Relaxed structures from a DFT study of W(NtBu)2(NMe2)2 adsorbed on Ge(100)-(2×1), with one Cl on each dimer atom

They can include metastable forms and reference structures, such as a clean host or a free molecule. Learned potentials proposed many of the starting structures, and made any amorphous part.

A slab (C12Cl16Ge112H62N4W), relaxed in r2SCAN+rVV10 with the first 64 atoms held:
207
Lattice="15.9997 0 0 0 15.9997 0 0 0 35" pbc="T T F"
H 0.803 2 5
H 3.197 2 5
H 4.803 2 5
H 7.197 2 5
H 8.803 2 5
H 11.197 2 5
H 12.803 2 5
H 15.196 2 5
H 0.801 6 5.005
H 3.199 6 5.005
H 4.801 6 5.005
H 7.199 6 5.005
H 8.8 6 5.005
H 11.199 6 5.005
H 12.8 6 5.005
H 15.199 6 5.005
H 0.803 10 5
H 3.197 10 5
H 4.803 10 5
H 7.197 10 5
H 8.803 10 5
H 11.197 10 5
H 12.803 10 5
H 15.196 10 5
H 0.801 14 5.005
H 3.199 14 5.005
H 4.801 14 5.005
H 7.199 14 5.005
H 8.8 14 5.005
H 11.199 14 5.005
H 12.8 14 5.005
H 15.199 14 5.005
Ge 2 2 5.937
Ge 6 2 5.937
Ge 10 2 5.937
Ge 14 2 5.937
Ge 2 6 5.937
Ge 6 6 5.937
Ge 10 6 5.937
Ge 14 6 5.937
Ge 2 10 5.937
Ge 6 10 5.937
Ge 10 10 5.937
Ge 14 10 5.937
Ge 2 14 5.937
Ge 6 14 5.937
Ge 10 14 5.937
Ge 14 14 5.937
Ge 2 0 7.351
Ge 6 0 7.351
Ge 10 0 7.351
Ge 14 0 7.351
Ge 2 4 7.351
Ge 6 4 7.351
Ge 10 4 7.351
Ge 14 4 7.351
Ge 2 8 7.351
Ge 6 8 7.351
Ge 10 8 7.351
Ge 14 8 7.351
Ge 2 12 7.351
Ge 6 12 7.351
Ge 10 12 7.351
Ge 14 12 7.351
Ge 0 0.027 8.758
Ge 4 0.026 8.76
Ge 8 0.028 8.76
Ge 11.999 0.026 8.76
Ge 0 3.973 8.758
Ge 4.001 3.973 8.761
Ge 8 3.971 8.761
Ge 11.999 3.973 8.76
Ge 0 8.027 8.756
Ge 4.001 8.027 8.76
Ge 8 8.025 8.759
Ge 11.999 8.027 8.76
Ge 0 11.971 8.756
Ge 4.001 11.973 8.761
Ge 8 11.975 8.761
Ge 11.999 11.973 8.761
Ge 0.001 6.002 10.092
Ge 4.002 6 10.098
Ge 8 5.998 10.098
Ge 11.999 6 10.098
Ge 0 13.997 10.09
Ge 4.003 14 10.101
Ge 8 14.002 10.101
Ge 11.997 14 10.101
Ge 0 2 10.243
Ge 4.002 1.999 10.246
Ge 8 1.998 10.25
Ge 11.998 1.999 10.246
Ge 0 9.999 10.24
Ge 4.001 10 10.246
Ge 8 9.999 10.242
Ge 11.999 10 10.246
Ge 1.998 6.003 11.469
Ge 6.001 5.998 11.477
Ge 9.999 5.998 11.476
Ge 14.002 6.003 11.468
Ge 1.997 13.996 11.468
Ge 6.003 14.003 11.482
Ge 9.997 14.004 11.482
Ge 14.003 13.996 11.468
Ge 2 1.999 11.698
Ge 5.999 1.997 11.709
Ge 10 1.997 11.708
Ge 14 1.999 11.698
Ge 1.997 9.998 11.697
Ge 6.004 9.998 11.701
Ge 9.996 9.999 11.701
Ge 14.003 9.998 11.697
Ge 1.996 4.091 13.007
Ge 5.999 4.087 13.022
Ge 10.002 4.087 13.022
Ge 14.004 4.091 13.007
Ge 1.998 7.913 13.014
Ge 6.004 7.911 13.018
Ge 9.996 7.911 13.017
Ge 14.003 7.913 13.014
Ge 1.995 12.084 13.01
Ge 6.005 12.086 13.017
Ge 9.995 12.086 13.017
Ge 14.004 12.084 13.01
Ge 1.996 15.907 13.008
Ge 6 15.911 13.036
Ge 10 15.911 13.035
Ge 14.004 15.907 13.008
Ge 0 4.739 14.27
Ge 8.001 4.735 14.275
Ge 3.992 4.751 14.259
Ge 12.009 4.751 14.259
Ge 0 7.259 14.273
Ge 4 7.267 14.266
Ge 8.001 7.254 14.278
Ge 12 7.267 14.265
Ge 0 12.738 14.272
Ge 3.998 12.724 14.261
Ge 8 12.738 14.284
Ge 12.002 12.724 14.261
Ge 3.987 15.239 14.263
Ge 12.013 15.24 14.263
Ge 0 15.258 14.27
Ge 8 15.26 14.299
Cl 0 0.004 16.288
Cl 8.001 -0.001 16.326
Cl 0 3.993 16.287
Cl 3.946 4.045 16.29
Cl 8.004 4.004 16.301
Cl 12.055 4.05 16.291
Cl -0.001 7.998 16.293
Cl 4.01 7.986 16.293
Cl 8.006 7.966 16.309
Cl 11.99 7.984 16.293
Cl -0.001 11.998 16.292
Cl 3.998 11.994 16.285
Cl 8.001 11.994 16.304
Cl 12.001 11.995 16.286
Cl 3.934 15.926 16.301
Cl 12.062 15.928 16.301
H 5.739 1.764 17.427
H 10.248 1.777 17.415
C 5.617 2.218 18.419
C 10.378 2.223 18.409
H 5.939 3.255 18.361
H 10.063 3.262 18.361
H 6.789 5.743 18.465
H 9.313 5.711 18.512
H 11.453 2.189 18.644
H 4.543 2.194 18.659
H 5.883 15.555 18.795
H 10.089 15.556 18.768
N 6.376 1.509 19.427
N 9.62 1.511 19.416
C 6.779 5.97 19.533
C 9.289 5.939 19.58
C 5.841 0.187 19.693
C 10.148 0.184 19.668
H 9.326 7.024 19.701
H 6.764 7.056 19.653
H 11.205 0.239 19.964
H 4.788 0.251 20.002
N 8.001 3.948 20.02
H 10.174 5.505 20.048
H 5.867 5.558 19.968
C 8.014 5.372 20.219
W 8 2.202 20.283
H 6.405 15.696 20.486
H 9.591 15.694 20.466
C 7.988 5.693 21.716
N 8.011 1.604 21.948
H 8.02 6.772 21.88
H 8.846 5.236 22.213
H 7.077 5.297 22.167
H 8.358 15.326 23.275
H 10.183 1.091 23.396
C 8.049 1.47 23.375
H 6.658 15.807 23.383
H 6.05 2.263 23.639
H 9.748 2.793 23.602
C 7.665 0.03 23.738
H 7.334 3.475 23.769
C 9.47 1.771 23.864
C 7.058 2.449 24.014
H 7.693 15.884 24.82
H 9.537 1.657 24.949
H 7.053 2.337 25.101

A slab (C12Cl16Ge112H62N4W), relaxed in r2SCAN+rVV10 with the first 64 atoms held:
207
Lattice="15.9997 0 0 0 15.9997 0 0 0 35" pbc="T T F"
H 0.803 2 5
H 3.197 2 5
H 4.803 2 5
H 7.197 2 5
H 8.803 2 5
H 11.197 2 5
H 12.803 2 5
H 15.196 2 5
H 0.801 6 5.005
H 3.199 6 5.005
H 4.801 6 5.005
H 7.199 6 5.005
H 8.8 6 5.005
H 11.199 6 5.005
H 12.8 6 5.005
H 15.199 6 5.005
H 0.803 10 5
H 3.197 10 5
H 4.803 10 5
H 7.197 10 5
H 8.803 10 5
H 11.197 10 5
H 12.803 10 5
H 15.196 10 5
H 0.801 14 5.005
H 3.199 14 5.005
H 4.801 14 5.005
H 7.199 14 5.005
H 8.8 14 5.005
H 11.199 14 5.005
H 12.8 14 5.005
H 15.199 14 5.005
Ge 2 2 5.937
Ge 6 2 5.937
Ge 10 2 5.937
Ge 14 2 5.937
Ge 2 6 5.937
Ge 6 6 5.937
Ge 10 6 5.937
Ge 14 6 5.937
Ge 2 10 5.937
Ge 6 10 5.937
Ge 10 10 5.937
Ge 14 10 5.937
Ge 2 14 5.937
Ge 6 14 5.937
Ge 10 14 5.937
Ge 14 14 5.937
Ge 2 0 7.351
Ge 6 0 7.351
Ge 10 0 7.351
Ge 14 0 7.351
Ge 2 4 7.351
Ge 6 4 7.351
Ge 10 4 7.351
Ge 14 4 7.351
Ge 2 8 7.351
Ge 6 8 7.351
Ge 10 8 7.351
Ge 14 8 7.351
Ge 2 12 7.351
Ge 6 12 7.351
Ge 10 12 7.351
Ge 14 12 7.351
Ge -0.001 0.026 8.759
Ge 4 0.027 8.759
Ge 8 0.027 8.759
Ge 12.001 0.024 8.76
Ge -0.001 3.972 8.756
Ge 4.001 3.975 8.759
Ge 7.999 3.975 8.759
Ge 12.002 3.972 8.757
Ge 0 8.028 8.76
Ge 4.001 8.03 8.761
Ge 8 8.03 8.761
Ge 12 8.028 8.761
Ge -0.001 11.97 8.757
Ge 4.001 11.973 8.76
Ge 7.999 11.973 8.759
Ge 12.001 11.97 8.758
Ge -0.001 5.998 10.093
Ge 4.002 6.002 10.098
Ge 7.999 6.002 10.098
Ge 12.003 5.998 10.093
Ge 4.003 14 10.098
Ge 7.999 13.999 10.097
Ge 12.003 13.994 10.097
Ge 15.996 13.996 10.092
Ge 3.999 2.002 10.241
Ge 8 2.002 10.242
Ge 12.003 2 10.242
Ge 15.997 2.001 10.241
Ge 0.001 10.001 10.247
Ge 7.998 10.003 10.25
Ge 11.999 10.002 10.249
Ge 4.005 10.003 10.25
Ge 1.997 5.995 11.468
Ge 6.001 6.007 11.479
Ge 10.004 5.995 11.467
Ge 14.001 5.998 11.472
Ge 1.996 13.993 11.463
Ge 6.003 14.002 11.479
Ge 10.002 13.99 11.469
Ge 14.002 13.996 11.476
Ge 1.996 2.002 11.693
Ge 5.999 2.003 11.696
Ge 10.004 2.001 11.693
Ge 14.001 2 11.701
Ge 2.002 10.004 11.702
Ge 6.002 10.008 11.716
Ge 9.998 10.005 11.706
Ge 14.001 10 11.704
Ge 1.997 4.086 13.014
Ge 5.999 4.088 13.013
Ge 10.004 4.085 13.014
Ge 14.001 4.089 13.017
Ge 1.996 7.908 13.004
Ge 6.002 7.917 13.03
Ge 10.006 7.908 13.004
Ge 14.002 7.909 13.014
Ge 2.006 12.093 13.019
Ge 6.003 12.102 13.036
Ge 9.993 12.092 13.033
Ge 14.003 12.087 13.024
Ge 1.994 15.908 12.992
Ge 6.001 15.919 13.014
Ge 10.008 15.908 12.993
Ge 14.003 15.91 13.016
Ge 0.001 4.741 14.273
Ge 3.998 4.735 14.265
Ge 8.001 4.732 14.264
Ge 12.001 4.739 14.271
Ge 8.015 7.247 14.259
Ge 0.003 7.263 14.271
Ge 3.989 7.251 14.259
Ge 12.001 7.26 14.268
Ge 0.006 12.741 14.276
Ge 12.001 12.743 14.275
Ge 3.999 12.756 14.286
Ge 7.999 12.763 14.303
Ge 0.005 15.261 14.27
Ge 3.989 15.282 14.255
Ge 8.013 15.291 14.261
Ge 12 15.264 14.267
Cl 3.908 0.146 16.225
Cl 8.104 0.172 16.224
Cl 12.001 0.004 16.287
Cl 0.003 4 16.293
Cl 4.002 4.025 16.296
Cl 7.999 4.026 16.296
Cl 11.999 4.002 16.292
Cl 0.005 8.018 16.286
Cl 3.928 7.962 16.287
Cl 8.079 7.955 16.29
Cl 12.006 8.008 16.286
Cl 0.035 12.014 16.303
Cl 3.996 12.004 16.303
Cl 7.977 12.034 16.333
Cl 11.994 12.016 16.301
Cl 0.009 15.991 16.293
H 6.192 14.277 17.315
H 6.2 9.748 17.385
H 4.731 14.119 18.303
C 5.775 14.421 18.322
C 5.775 9.635 18.391
H 4.733 9.947 18.357
H 2.285 10.811 18.435
H 2.286 13.334 18.483
H 5.832 15.496 18.54
H 5.816 8.567 18.644
H 8.452 14.12 18.642
H 8.442 9.916 18.7
N 6.503 13.663 19.315
N 6.503 10.417 19.368
C 2.067 10.797 19.505
C 7.835 14.19 19.548
C 7.831 9.887 19.613
H 0.982 10.766 19.634
C 2.064 13.306 19.552
H 0.978 13.328 19.677
H 7.786 15.25 19.834
H 7.776 8.84 19.942
H 2.495 9.89 19.935
N 4.074 12.046 19.983
H 2.487 14.197 20.019
C 2.652 12.04 20.189
W 5.826 12.053 20.211
H 8.33 13.64 20.347
H 8.339 10.466 20.383
C 2.335 12.01 21.686
H 1.255 12.005 21.852
N 6.47 12.082 21.858
H 2.763 11.116 22.142
H 2.762 12.884 22.179
H 8.755 12.695 23.067
H 7.903 10.32 23.243
H 7.632 14.055 23.222
C 6.677 12.109 23.277
H 6.182 10.015 23.522
C 7.855 13.046 23.574
H 5.16 13.613 23.629
C 7.009 10.689 23.75
H 4.579 11.949 23.782
C 5.418 12.614 23.987
H 8.053 13.088 24.647
H 7.188 10.674 24.827
H 5.575 12.659 25.067

A slab (C12Cl16Ge112H62N4W), relaxed in r2SCAN+rVV10 with the first 64 atoms held:
207
Lattice="15.9997 0 0 0 15.9997 0 0 0 35" pbc="T T F"
H 0.803 2 5
H 3.197 2 5
H 4.803 2 5
H 7.197 2 5
H 8.803 2 5
H 11.197 2 5
H 12.803 2 5
H 15.196 2 5
H 0.801 6 5.005
H 3.199 6 5.005
H 4.801 6 5.005
H 7.199 6 5.005
H 8.8 6 5.005
H 11.199 6 5.005
H 12.8 6 5.005
H 15.199 6 5.005
H 0.803 10 5
H 3.197 10 5
H 4.803 10 5
H 7.197 10 5
H 8.803 10 5
H 11.197 10 5
H 12.803 10 5
H 15.196 10 5
H 0.801 14 5.005
H 3.199 14 5.005
H 4.801 14 5.005
H 7.199 14 5.005
H 8.8 14 5.005
H 11.199 14 5.005
H 12.8 14 5.005
H 15.199 14 5.005
Ge 2 2 5.937
Ge 6 2 5.937
Ge 10 2 5.937
Ge 14 2 5.937
Ge 2 6 5.937
Ge 6 6 5.937
Ge 10 6 5.937
Ge 14 6 5.937
Ge 2 10 5.937
Ge 6 10 5.937
Ge 10 10 5.937
Ge 14 10 5.937
Ge 2 14 5.937
Ge 6 14 5.937
Ge 10 14 5.937
Ge 14 14 5.937
Ge 2 0 7.351
Ge 6 0 7.351
Ge 10 0 7.351
Ge 14 0 7.351
Ge 2 4 7.351
Ge 6 4 7.351
Ge 10 4 7.351
Ge 14 4 7.351
Ge 2 8 7.351
Ge 6 8 7.351
Ge 10 8 7.351
Ge 14 8 7.351
Ge 2 12 7.351
Ge 6 12 7.351
Ge 10 12 7.351
Ge 14 12 7.351
Ge -0.001 0.033 8.749
Ge 0.001 3.982 8.749
Ge 0 11.951 8.739
Ge 4.003 0.028 8.762
Ge 7.998 0.028 8.768
Ge 12 0.033 8.757
Ge 4.006 3.966 8.768
Ge 7.999 3.968 8.768
Ge 11.995 3.965 8.765
Ge -0.001 8.02 8.76
Ge 3.999 8.027 8.757
Ge 7.998 8.033 8.766
Ge 12.001 8.019 8.755
Ge 4.006 11.983 8.764
Ge 8 11.984 8.767
Ge 11.997 11.979 8.758
Ge 0.004 13.982 10.04
Ge 3.993 6 10.096
Ge 7.994 6.001 10.1
Ge 11.993 5.994 10.1
Ge 15.997 5.995 10.105
Ge 4.026 14.011 10.113
Ge 8.002 14.007 10.12
Ge 11.989 14.011 10.094
Ge 0.005 2.017 10.223
Ge 3.994 10.002 10.236
Ge 12.007 9.994 10.226
Ge 15.997 9.991 10.239
Ge 4.018 1.99 10.265
Ge 8.007 1.996 10.267
Ge 11.979 1.994 10.261
Ge 7.997 10.012 10.254
Ge 1.984 13.982 11.416
Ge 14.02 13.976 11.416
Ge 1.999 5.993 11.483
Ge 5.99 6.01 11.474
Ge 9.993 5.996 11.481
Ge 13.992 5.991 11.48
Ge 6.019 14.029 11.53
Ge 10.003 14.034 11.497
Ge 1.994 2.004 11.684
Ge 6.021 1.97 11.75
Ge 14.008 2.013 11.671
Ge 1.995 9.999 11.69
Ge 5.981 10.026 11.701
Ge 10.021 10.003 11.682
Ge 13.996 9.995 11.694
Ge 9.986 1.95 11.754
Ge 1.984 15.891 12.928
Ge 14.05 15.901 12.914
Ge 2 4.078 13.03
Ge 5.989 4.093 13.016
Ge 9.987 4.077 13.025
Ge 13.993 4.078 13.028
Ge 1.995 7.916 13.014
Ge 5.985 7.937 13.006
Ge 10.009 7.926 13.007
Ge 13.997 7.909 13.015
Ge 1.994 12.096 12.976
Ge 5.964 12.101 13.044
Ge 10.038 12.091 12.977
Ge 14.003 12.091 12.991
Ge 9.898 15.875 13.136
Ge 6.037 15.9 13.151
Ge 7.981 4.803 14.238
Ge 7.995 7.305 14.243
Ge 8.03 12.601 14.247
Ge -0.001 12.743 14.232
Ge 12.023 12.785 14.249
Ge 0.013 15.256 14.22
Ge 12.067 15.318 14.165
Ge 11.983 4.739 14.276
Ge 15.996 4.737 14.275
Ge 3.998 4.755 14.282
Ge 3.996 7.272 14.268
Ge 11.997 7.263 14.273
Ge 15.997 7.26 14.271
Ge 3.937 12.75 14.307
Ge 3.935 15.307 14.26
Ge 7.927 15.091 14.593
H 9.839 1.113 15.491
Cl 3.627 0.59 15.981
H 8.236 1.734 15.97
Cl 8.129 11.402 16.044
H 10.349 14.65 16.021
Cl 12.488 0.215 16.112
C 9.044 1.058 16.242
Cl 3.702 11.724 16.193
Cl 11.925 4.014 16.313
Cl 15.985 4.005 16.302
Cl 4.006 4.124 16.345
Cl 7.871 4.279 16.335
Cl 7.995 7.905 16.31
Cl 4.005 7.974 16.303
Cl 11.992 8.01 16.294
Cl 15.996 7.999 16.294
Cl 15.952 12.021 16.262
Cl 12.021 12.079 16.295
Cl 5.996 14.197 16.256
Cl 0.059 15.974 16.251
N 8.505 15.687 16.384
C 9.575 14.736 16.787
H 9.146 13.754 16.973
H 9.458 1.388 17.192
H 10.057 15.101 17.696
W 7.049 15.508 18.25
H 3.348 15.013 18.397
H 9.074 3.328 18.614
H 3.778 1.394 18.708
H 4.643 13.85 18.705
N 5.223 15.873 18.811
H 8.811 11.735 18.854
N 7.837 0.91 18.969
H 7.067 11.476 19.005
C 4.241 14.816 19.001
H 10.536 1.359 19.06
H 5.422 1.949 19.066
N 7.48 14.067 19.141
C 4.702 1.156 19.25
H 7.518 3.516 19.436
C 8.545 3.165 19.554
C 7.972 11.749 19.551
C 8.57 1.684 19.942
C 10.022 1.197 20.01
H 9.935 13.615 20.124
H 3.938 14.768 20.055
H 10.062 0.135 20.25
C 7.821 13.136 20.184
H 4.458 1.126 20.321
H 9.031 3.766 20.325
H 8.155 11.004 20.328
H 5.755 12.782 20.745
H 10.565 1.75 20.779
C 9.133 13.539 20.86
C 6.681 13.123 21.209
C 7.891 1.496 21.306
H 6.862 1.854 21.269
H 9.028 14.499 21.365
H 7.877 0.441 21.581
H 9.419 12.79 21.602
H 6.519 14.126 21.608
H 6.925 12.452 22.035
H 8.428 2.055 22.075

A slab (C12Cl16Ge112H62N4W), relaxed in r2SCAN+rVV10 with the first 64 atoms held:
207
Lattice="15.9997 0 0 0 15.9997 0 0 0 35" pbc="T T F"
H 0.803 2 5
H 3.197 2 5
H 4.803 2 5
H 7.197 2 5
H 8.803 2 5
H 11.197 2 5
H 12.803 2 5
H 15.196 2 5
H 0.801 6 5.005
H 3.199 6 5.005
H 4.801 6 5.005
H 7.199 6 5.005
H 8.8 6 5.005
H 11.199 6 5.005
H 12.8 6 5.005
H 15.199 6 5.005
H 0.803 10 5
H 3.197 10 5
H 4.803 10 5
H 7.197 10 5
H 8.803 10 5
H 11.197 10 5
H 12.803 10 5
H 15.196 10 5
H 0.801 14 5.005
H 3.199 14 5.005
H 4.801 14 5.005
H 7.199 14 5.005
H 8.8 14 5.005
H 11.199 14 5.005
H 12.8 14 5.005
H 15.199 14 5.005
Ge 2 2 5.937
Ge 6 2 5.937
Ge 10 2 5.937
Ge 14 2 5.937
Ge 2 6 5.937
Ge 6 6 5.937
Ge 10 6 5.937
Ge 14 6 5.937
Ge 2 10 5.937
Ge 6 10 5.937
Ge 10 10 5.937
Ge 14 10 5.937
Ge 2 14 5.937
Ge 6 14 5.937
Ge 10 14 5.937
Ge 14 14 5.937
Ge 2 0 7.351
Ge 6 0 7.351
Ge 10 0 7.351
Ge 14 0 7.351
Ge 2 4 7.351
Ge 6 4 7.351
Ge 10 4 7.351
Ge 14 4 7.351
Ge 2 8 7.351
Ge 6 8 7.351
Ge 10 8 7.351
Ge 14 8 7.351
Ge 2 12 7.351
Ge 6 12 7.351
Ge 10 12 7.351
Ge 14 12 7.351
Ge 0.001 0.028 8.759
Ge 4 0.027 8.76
Ge 8 0.025 8.76
Ge 11.999 0.028 8.759
Ge 0 3.974 8.759
Ge 4 3.973 8.759
Ge 7.999 3.971 8.758
Ge 12 3.974 8.758
Ge 0 8.028 8.759
Ge 4 8.028 8.76
Ge 8 8.028 8.759
Ge 12 8.028 8.759
Ge 0 11.973 8.76
Ge 4 11.973 8.759
Ge 7.999 11.972 8.759
Ge 12 11.973 8.759
Ge -0.001 6.001 10.097
Ge 4 6 10.096
Ge 7.997 5.998 10.093
Ge 12 6 10.096
Ge 0.002 14.002 10.096
Ge 4.002 13.999 10.098
Ge 8.001 13.997 10.099
Ge 12 14.001 10.095
Ge 0 2.001 10.245
Ge 4.001 2.002 10.245
Ge 7.999 1.999 10.245
Ge 11.999 2.002 10.244
Ge 0 10 10.246
Ge 3.999 10.001 10.247
Ge 8 10.001 10.246
Ge 12.001 10 10.246
Ge 1.999 6 11.472
Ge 6 6 11.473
Ge 9.997 5.996 11.468
Ge 13.999 6.003 11.474
Ge 2.001 13.998 11.473
Ge 6 14 11.476
Ge 10.002 13.995 11.473
Ge 14.001 14.005 11.469
Ge 2.001 2.002 11.7
Ge 6 2 11.704
Ge 9.999 1.998 11.7
Ge 13.999 2.002 11.699
Ge 1.999 10.003 11.704
Ge 6 10.001 11.703
Ge 10 10.001 11.701
Ge 14 10.002 11.703
Ge 2 4.09 13.016
Ge 6 4.09 13.017
Ge 9.997 4.087 13.013
Ge 14 4.089 13.014
Ge 2 7.911 13.014
Ge 6 7.911 13.016
Ge 9.996 7.908 13.006
Ge 13.999 7.913 13.02
Ge 1.996 12.09 13.023
Ge 5.998 12.089 13.019
Ge 10.005 12.086 13.023
Ge 14.001 12.095 13.009
Ge 2.003 15.913 13.01
Ge 6 15.912 13.02
Ge 9.999 15.908 13.01
Ge 13.996 15.915 13.015
Ge -0.001 4.74 14.272
Ge 3.999 4.741 14.271
Ge 8 4.742 14.273
Ge 11.998 4.735 14.265
Ge 0.002 7.261 14.271
Ge 3.999 7.262 14.27
Ge 8.001 7.264 14.272
Ge 11.991 7.253 14.261
Ge 3.998 12.74 14.275
Ge 8.001 12.742 14.268
Ge 12.009 12.739 14.276
Ge 15.994 12.751 14.273
Ge 0.002 15.269 14.259
Ge 3.998 15.262 14.273
Ge 8.002 15.261 14.271
Ge 11.995 15.261 14.269
Cl 0.016 0.012 16.277
Cl 11.97 0.005 16.285
Cl 3.998 4.003 16.292
Cl 8.002 4 16.293
Cl 12 4.002 16.288
Cl 15.997 4.006 16.294
Cl 0.006 8.01 16.289
Cl 3.999 8.002 16.29
Cl 8.006 8.02 16.287
Cl 11.952 7.978 16.286
Cl 3.995 12.006 16.297
Cl 8.024 12.02 16.293
Cl 12.08 12.003 16.298
Cl 15.972 12.04 16.308
Cl 3.995 15.998 16.295
Cl 8.013 15.979 16.299
H 13.956 9.796 17.653
H 13.937 14.448 18.205
H 10.181 10.945 18.289
H 10.717 13.459 18.385
H 0.115 10.515 18.573
H 14.078 0.132 18.744
C 13.639 9.562 18.68
H 12.557 9.669 18.741
H 13.902 8.512 18.869
H 0.317 14.011 18.929
H 8.645 11.197 19.135
H 9.134 13.702 19.146
C 13.814 15.118 19.058
C 9.714 11.02 19.273
C 10.189 13.489 19.339
H 12.764 15.102 19.355
H 0.488 15.678 19.508
C 15.731 10.319 19.586
N 14.287 10.441 19.629
H 9.846 10.07 19.794
C 0.173 14.67 19.788
H 0.046 9.305 19.867
H 10.603 14.304 19.936
C 10.345 12.16 20.084
C 14.7 14.66 20.218
H 0.203 11.027 20.268
N 11.73 11.847 20.289
N 14.341 13.321 20.593
H 0.808 14.32 20.603
W 13.434 11.811 20.75
H 14.775 0.609 21.174
H 8.6 12.487 21.34
C 14.501 15.582 21.427
C 9.662 12.253 21.455
H 13.457 15.565 21.745
H 9.757 11.307 21.99
H 10.13 13.036 22.053
H 15.122 15.254 22.263
H 12.123 9.796 22.391
N 13.559 11.312 22.642
C 12.717 10.258 23.18
H 14.975 12.73 23.241
H 13.325 9.475 23.65
C 14.362 11.942 23.671
H 12.029 10.653 23.941
H 15.02 11.208 24.155
H 13.725 12.378 24.454
